First-principles data

Crystal & Space group & System & Theory & Remark & Result \\
\hline
MoPd8 & I4/mmm & - & HSE06 & - & calculated E_gap 0.00 eV \\
In3Ga4SbAs6 & Cm & +2% biaxial strain in the (001) plane & GFN1-xTB (tight binding) & - & volume per atom 25.7 Å^3/atom \\
VAg6In & P4/mmm & - & MACE-MPA-0 (machine-learned potential) & not the ground state & isotropic shear modulus μ (Hill approximation) 21.32 GPa; aggregate Young's modulus Y (VRH) 58.20 GPa; elastic stiffness c11 89.75 GPa; elastic stiffness c12 60.96 GPa; elastic stiffness c13 66.22 GPa; elastic stiffness c33 81.27 GPa \\
Y3RhPd2Ga3 & P-62m & - & HISS+SOC & - & mean density of states in a window of roughly ±0.2 eV centred on EF 0.542 states/eV per atom \\
NpAsS & P4/nmm & +1.5% equibiaxial strain in (001), other strain components zero & HSE06 & - & mean density of states in a window of roughly ±0.2 eV centred on EF 0.246 states/eV per atom; spin polarization near the Fermi level 45.85 %; largest local magnetic moment (spin contribution) 3.505 μ_B \\
CdZnSi2O6 & P3m1 & - & LDA & doubtful: it includes the strain energy of another functional's geometry & E_form -1.92 eV/atom \\
In2GeO & I-42d & - & HSE06 & - & calculated E_gap 0.00 eV \\
FeCoPd4Ni5 & Cm & -1.5% biaxial strain in the (001) plane & PBEsol & - & d_max from Co to its first coordination shell 2.613 Å; relative change in the (001) interplanar spacing 1.656 % \\